Simulation summary

Q: What does PBEsol ΔSCF on r²SCAN+rVV10 geometries give for a Br atom (bonded to Ti, and to Ru of the surface; one of 2 alike) of intact adsorbed TiBr4 on uncovered (0001) face of ruthenium (surface coverage 0.99 nm⁻²) (remark: not checked against measurements; partly dissociated, with a bond stretched by over 18%)?
A: The Br 3d5/2 XPS chemical shift referenced to Br bonded to Ti in the free TiBr4 molecule after addition of the adsorbate-free surface's work function is -1.76 eV.